With transition-state theory on HSE06-D3(BJ)//r2SCAN+rVV10, we obtain for pyridine adsorbed on (0001) surface of β-Si<sub>3</sub>N<sub>4</sub> with 6.0 OH and 6.0 NH groups per square nanometre (in-plane cell area 1.50 nm², pressure of the gas 10 Pa) (remark: not checked against measurements; the slab has a lower form) a log10 of the equilibrium fractional coverage by the intact molecule at 250 °C, ignoring reactions of -4.9.

With transition-state theory on HSE06-D3(BJ)//r2SCAN+rVV10, we obtain for tetraisopropoxohafnium adsorbed on a full inhibitor layer of bis(dimethylamino)dimethylsilane (bound by SiMe2(NMe2)2 + H* → SiC4H12N* + C2H7N; 2.1 per nm²) on amorphous SiO2 with 4.1 OH per nm² (1.45 nm² cell, gas at 10 Pa) (remark: not checked against measurements; one patch of a glass that a learned potential made; the slab has a lower form; with estimated vibrations) a log10 of the equilibrium fractional coverage by the intact molecule at 250 °C, ignoring reactions of -8.7.